| compound | space group | theory | G-modulus [GPa] | Young's modulus E [GPa] | measured |
|---|---|---|---|---|---|
| FeAl7Si8O28 | P1, No. 1 | r2SCAN | 84 | 210 | - |
| Hf2ZnB2 | Cmmm, No. 65 | r2SCAN | 137 | 325 | - |
| tantalum trisulphide (TaS3) | C2/m, No. 12 | r2SCAN+D4 | 21 | 53 | TaS3 (orthorhombic, C2221): Young's modulus = 350 GPa (298 K, along chain axis, vibrating reed) |
| Li2ZnGe3 | P3m1, No. 156 | r2SCAN+rVV10 | 33 | 84 | - |
| Hf4ZnN2 | Cmcm, No. 63 | r2SCAN | 119 | 297 | - |
| Mn8Si | Fmm2, No. 42 | r2SCAN | 58 | 141 | - |
| MgIn3 | Pm-3m, No. 221 | r2SCAN+rVV10 | 12.3 | 34 | - |
| Sr2Cu2CoO2S2 | I4/mmm, No. 139 | r2SCAN | 45 | 115 | - |